Cd4SSeTe2 (space group Cm, #8) by Stillinger-Weber (force field) => lowest optical-branch frequency at the BZ center (negative for an imaginary mode) 63.32 cm^-1
VTa2C3 (space group P-3m1, #164) by MACE-MPA-0 (machine-learned potential) => lowest optical-branch frequency at the BZ center (negative for an imaginary mode) 95.66 cm^-1
SnGeS2Se2 (space group Pm, #6) by MACE-MPA-0+D3(BJ) (machine-learned potential) => lowest optical-branch frequency at the BZ center (negative for an imaginary mode) 69.06 cm^-1
Al4TaTi (space group Amm2, #38) by PET-OMat-S (machine-learned potential) => lowest optical-branch frequency at the BZ center (negative for an imaginary mode) 161.1 cm^-1
Al4InP3As2 (space group Cm, #8) by DFT (PBE) => lowest optical-branch frequency at the BZ center (negative for an imaginary mode) 59.02 cm^-1
Sn2NiPtHf2 (space group R3m, #160) by PET-OMat-S (machine-learned potential) => lowest optical-branch frequency at the BZ center (negative for an imaginary mode) 87.65 cm^-1
TiMn2Sn (space group Ama2) by MACE-MPA-0 (machine-learned potential) => lowest optical-branch frequency at the BZ center (negative for an imaginary mode) 50.35 cm^-1
PbSiCS (space group R3m, #160) by PBEsol+D3 => lowest optical-branch frequency at the BZ center (negative for an imaginary mode) 82.64 cm^-1
AlIn2PAs2 (space group Imm2, #44) by MACE-MPA-0 (machine-learned potential) => lowest optical-branch frequency at the BZ center (negative for an imaginary mode) 61.68 cm^-1
MgSiO3 (space group C2/m) by MACE-MPA-0 (machine-learned potential) => lowest optical-branch frequency at the BZ center (negative for an imaginary mode) 142.7 cm^-1
Al3Ga2As2Sb3 (space group Cm, #8) by PET-OMAD-S (machine-learned potential) => lowest optical-branch frequency at the BZ center (negative for an imaginary mode) 49.82 cm^-1
GaBP2 (space group R3m, #160) by DFT-LDA => lowest optical-branch frequency at the BZ center (negative for an imaginary mode) 125.4 cm^-1
Ni2Co3Ir (space group P-3m1, #164) by PET-OMat-S (machine-learned potential) => lowest optical-branch frequency at the BZ center (negative for an imaginary mode) 63.36 cm^-1
Cu2Co3 (space group C2/m, #12) by MEAM (force field) => lowest optical-branch frequency at the BZ center (negative for an imaginary mode) 159.0 cm^-1
Sn4Pb2Se3Te3 (space group P2/m, #10) by SevenNet-0 (machine-learned potential) => lowest optical-branch frequency at the BZ center (negative for an imaginary mode) -37.71 cm^-1
In3P2As (space group Imm2, #44) by RPBE => lowest optical-branch frequency at the BZ center (negative for an imaginary mode) 58.38 cm^-1
ordered Ga0.2Al0.8P (space group Imm2, #44) by MACE-MPA-0+D3(BJ) (machine-learned potential) => lowest optical-branch frequency at the BZ center (negative for an imaginary mode) 85.59 cm^-1
Hf2LaKO6 (space group I-42m, #121) by SevenNet-l3i5 (machine-learned potential) => lowest optical-branch frequency at the BZ center (negative for an imaginary mode) -90.09 cm^-1
ZrLiSiP (space group P4/nmm, #129) by DFT-LDA => lowest optical-branch frequency at the BZ center (negative for an imaginary mode) 128.1 cm^-1
NiCo2Fe (space group I-4m2, #119) by PET-OMat-S (machine-learned potential) => lowest optical-branch frequency at the BZ center (negative for an imaginary mode) 188.4 cm^-1
ordered PtGe0.5Si0.5 (space group Pmma, #51) by PET-OMAD-S (machine-learned potential) => lowest optical-branch frequency at the BZ center (negative for an imaginary mode) 25.19 cm^-1
TaYC2 (space group R-3m, #166) by DFT-LDA => lowest optical-branch frequency at the BZ center (negative for an imaginary mode) 148.1 cm^-1
GaRu3 (space group P63/mmc, #194) by SevenNet-l3i5 (machine-learned potential) => lowest optical-branch frequency at the BZ center (negative for an imaginary mode) 42.11 cm^-1
Ga5As4Sb (space group R3m) by PET-MAD-S 1.6+D3(BJ) (machine-learned potential) => lowest optical-branch frequency at the BZ center (negative for an imaginary mode) 40.63 cm^-1
NiPd (space group P-3m1, #164) by MEAM (force field) => lowest optical-branch frequency at the BZ center (negative for an imaginary mode) 67.49 cm^-1
BiSbSeTe2 (space group R3m, #160) by PET-OMat-S+D3(BJ) (machine-learned potential) => lowest optical-branch frequency at the BZ center (negative for an imaginary mode) 46.10 cm^-1
InCu2ScO4 (space group C2/m, #12) by MACE-MPA-0+D3(BJ) (machine-learned potential) => lowest optical-branch frequency at the BZ center (negative for an imaginary mode) 79.70 cm^-1
Ga2In3As4Sb (space group Imm2, #44) by MACE-MPA-0 (machine-learned potential) => lowest optical-branch frequency at the BZ center (negative for an imaginary mode) 42.63 cm^-1
AlGaAsSb (space group P3m1, #156) by DFT (PBEsol) => lowest optical-branch frequency at the BZ center (negative for an imaginary mode) 47.18 cm^-1
ordered Hg0.8Zn0.2S (space group R3m, #160) by Stillinger-Weber (force field) => lowest optical-branch frequency at the BZ center (negative for an imaginary mode) 32.58 cm^-1
CrMoC2 (space group P-3m1, #164) by SevenNet-0 (machine-learned potential) => lowest optical-branch frequency at the BZ center (negative for an imaginary mode) 79.74 cm^-1
TaCrO4 (space group Cmmm, #65) by DFT (PBEsol) => lowest optical-branch frequency at the BZ center (negative for an imaginary mode) 90.23 cm^-1